First-principles data

[r2SCAN] Rb₂GeF₆ (P3̄m1, trigonal): Rb-site Vzz = 1.32 ×10²¹ V/m², quadrupole asymmetry parameter for rubidium = 0.00, magnitude of the Rb quadrupole coupling constant = 4.27 MHz, highest Rb NQR frequency = 2.13 MHz, Ge-site Vzz = 0.91 ×10²¹ V/m², quadrupole asymmetry parameter for germanium = 0.00
[r2SCAN+rVV10] TlLaMgBr₆ (P3̄1c, trigonal): Tl-site Vzz = 0.00 ×10²¹ V/m², La-site Vzz = 3.61 ×10²¹ V/m², quadrupole asymmetry parameter for lanthanum = 0.00, magnitude of the La quadrupole coupling constant = 18.0 MHz, highest La NQR frequency = 3.85 MHz, Mg-site Vzz = -0.138 ×10²¹ V/m²
[r2SCAN] CrFe₃As₄ (Pm, monoclinic): Cr-site Vzz = 1.46 ×10²¹ V/m², quadrupole asymmetry parameter for chromium = 0.26, magnitude of the Cr quadrupole coupling constant = 5.31 MHz, highest Cr NQR frequency = 2.68 MHz
[r2SCAN] YVN₂ (P6₃/mmc, hexagonal): N-site Vzz = -1.14 ×10²¹ V/m², quadrupole asymmetry parameter for nitrogen = 0.04, magnitude of the N quadrupole coupling constant = 0.563 MHz, highest N NQR frequency = 0.428 MHz
[r2SCAN] HfTi5Mn4 (P4/mmm): Hf-site Vzz = -3.39 ×10²¹ V/m², quadrupole asymmetry parameter for hafnium = 0.00, magnitude of the Hf quadrupole coupling constant = 276 MHz, highest Hf NQR frequency = 59.2 MHz
[r2SCAN] Sc₃AgIn₂ (P4/mmm, tetragonal): Ag-site Vzz = 5.24 ×10²¹ V/m², quadrupole asymmetry parameter for silver = 0.00, In-site Vzz = -9.33 ×10²¹ V/m², quadrupole asymmetry parameter for indium = 0.00, magnitude of the In quadrupole coupling constant = 174 MHz, highest In NQR frequency = 29.0 MHz
[r2SCAN+rVV10] Ag2BiAlSe4 (Pmn21): Ag-site Vzz = 3.34 ×10²¹ V/m², quadrupole asymmetry parameter for silver = 0.96, Bi-site Vzz = -9.49 ×10²¹ V/m², quadrupole asymmetry parameter for bismuth = 0.58, magnitude of the Bi quadrupole coupling constant = 96.9 MHz, highest Bi NQR frequency = 15.7 MHz
[r2SCAN] InGeF₅ (Immm, orthorhombic): In-site Vzz = 1.61 ×10²¹ V/m², quadrupole asymmetry parameter for indium = 0.79, magnitude of the In quadrupole coupling constant = 30.0 MHz, highest In NQR frequency = 4.74 MHz, Ge-site Vzz = -9.05 ×10²¹ V/m², quadrupole asymmetry parameter for germanium = 0.52
[r2SCAN] YScB₄ (P6/mmm, hexagonal): B-site Vzz = 0.45 ×10²¹ V/m², quadrupole asymmetry parameter for boron = 0.00, magnitude of the B quadrupole coupling constant = 0.438 MHz, highest B NQR frequency = 0.219 MHz
[r2SCAN+rVV10] RbAgYCl₆ (C2, monoclinic): Rb-site Vzz = -1.67 ×10²¹ V/m², quadrupole asymmetry parameter for rubidium = 0.15, magnitude of the Rb quadrupole coupling constant = 5.38 MHz, highest Rb NQR frequency = 2.70 MHz, Ag-site Vzz = -9.49 ×10²¹ V/m², quadrupole asymmetry parameter for silver = 0.03
[r2SCAN+rVV10] AgC₄O₂Br₂ (P2₁/c, monoclinic): Ag-site Vzz = -12.4 ×10²¹ V/m², quadrupole asymmetry parameter for silver = 0.59
[r2SCAN] Sc₂Pt₂Al₃Ge (Cm, monoclinic): Ge-site Vzz = -2.73 ×10²¹ V/m², quadrupole asymmetry parameter for germanium = 0.89, magnitude of the Ge quadrupole coupling constant = 13.0 MHz, highest Ge NQR frequency = 2.01 MHz
[r2SCAN] Y₂Ag₁₅Zn₂ (R3̄m, rhombohedral): Y-site Vzz = 1.19 ×10²¹ V/m², quadrupole asymmetry parameter for yttrium = 0.00, Zn-site Vzz = -0.64 ×10²¹ V/m², quadrupole asymmetry parameter for zinc = 0.00, magnitude of the Zn quadrupole coupling constant = 1.89 MHz, highest Zn NQR frequency = 0.566 MHz
[r2SCAN] Mg₂ZnTeO₆ (R3, rhombohedral): Zn-site Vzz = 4.39 ×10²¹ V/m², quadrupole asymmetry parameter for zinc = 0.00, magnitude of the Zn quadrupole coupling constant = 12.9 MHz, highest Zn NQR frequency = 3.88 MHz, Te-site Vzz = 1.00 ×10²¹ V/m², quadrupole asymmetry parameter for tellurium = 0.00
[r2SCAN] Na₂CdF₄ (Pbam, orthorhombic): Na-site Vzz = 0.55 ×10²¹ V/m², quadrupole asymmetry parameter for sodium = 0.77, magnitude of the Na quadrupole coupling constant = 1.39 MHz, highest Na NQR frequency = 0.762 MHz, Cd-site Vzz = 5.23 ×10²¹ V/m², quadrupole asymmetry parameter for cadmium = 0.69
[r2SCAN] RbKTcF₆ (P3̄1c, trigonal): F-site Vzz = 10.5 ×10²¹ V/m², quadrupole asymmetry parameter for fluorine = 0.12
[r2SCAN] TiNi6Zn3 (P21/m): Ti-site Vzz = 0.88 ×10²¹ V/m², quadrupole asymmetry parameter for titanium = 0.14, magnitude of the Ti quadrupole coupling constant = 5.26 MHz, highest Ti NQR frequency = 1.13 MHz
[r2SCAN] PdAu₃Zn (P1̄, triclinic): Pd-site Vzz = -3.73 ×10²¹ V/m², quadrupole asymmetry parameter for palladium = 0.67, magnitude of the Pd quadrupole coupling constant = 59.6 MHz, highest Pd NQR frequency = 16.6 MHz, Zn-site Vzz = -1.67 ×10²¹ V/m², quadrupole asymmetry parameter for zinc = 0.24
[r2SCAN] La₆Zn₅Sn (Cmmm, orthorhombic): Sn-site Vzz = -2.26 ×10²¹ V/m², quadrupole asymmetry parameter for tin = 0.50
[r2SCAN] Ca₂Ni₆SiP (R3̄m, rhombohedral): Ca-site Vzz = -1.81 ×10²¹ V/m², quadrupole asymmetry parameter for calcium = 0.00, magnitude of the Ca quadrupole coupling constant = 1.78 MHz, highest Ca NQR frequency = 0.382 MHz, Ni-site Vzz = -2.13 ×10²¹ V/m², quadrupole asymmetry parameter for nickel = 0.97
[r2SCAN+U] KBa2CeF8 (I-4m2): K-site Vzz = -0.77 ×10²¹ V/m², quadrupole asymmetry parameter for potassium = 0.15, magnitude of the K quadrupole coupling constant = 1.12 MHz, highest K NQR frequency = 0.563 MHz, F-site Vzz = 1.80 ×10²¹ V/m², quadrupole asymmetry parameter for fluorine = 0.39
[r2SCAN+rVV10] PbReO₄F (C2/m, monoclinic): Pb-site Vzz = -26.4 ×10²¹ V/m², quadrupole asymmetry parameter for lead = 0.38, Re-site Vzz = -8.00 ×10²¹ V/m², quadrupole asymmetry parameter for rhenium = 0.02, magnitude of the Re quadrupole coupling constant = 375 MHz, highest Re NQR frequency = 113 MHz
[r2SCAN+rVV10] (NH₄)₂CdNi(SCN)₆ (P2₁/c, monoclinic): Cd-site Vzz = 1.49 ×10²¹ V/m², quadrupole asymmetry parameter for cadmium = 0.71, Ni-site Vzz = 1.07 ×10²¹ V/m², quadrupole asymmetry parameter for nickel = 0.73, magnitude of the Ni quadrupole coupling constant = 4.17 MHz, highest Ni NQR frequency = 2.26 MHz
[r2SCAN+U] Y₂MnO₄(AsO₄) (I4̄m2, tetragonal): Mn-site Vzz = -4.33 ×10²¹ V/m², quadrupole asymmetry parameter for manganese = 0.00, magnitude of the Mn quadrupole coupling constant = 34.5 MHz, highest Mn NQR frequency = 10.4 MHz, As-site Vzz = -3.56 ×10²¹ V/m², quadrupole asymmetry parameter for arsenic = 0.00